r²SCAN predicts that GaCrRhO6 [P42nm] has a single-crystal elastic constant C11 of 276 GPa, a single-crystal elastic constant C12 of 217 GPa, a single-crystal elastic constant C13 of 164 GPa, a single-crystal elastic constant C33 of 472 GPa, a single-crystal elastic constant C44 of 116 GPa and a single-crystal elastic constant C66 of 207 GPa. r²SCAN gives ZnZr2Sc [Immm] a Sc 3d contribution to N(E_F) in states per eV per Sc atom of 0.97, a Zr 4d contribution to N(E_F) in states per eV per Zr atom of 0.89 and a Zn 3d contribution to N(E_F) in states per eV per Zn atom of 0.014.